Calculated properties

vertical PtS2/In2Se3-tet heterostructure of monolayers; HSE06 with r²SCAN's spin-orbit shift; calculated E_g(In2Se3-tet): 1.50 eV; calculated E_g(PtS2): 2.62 eV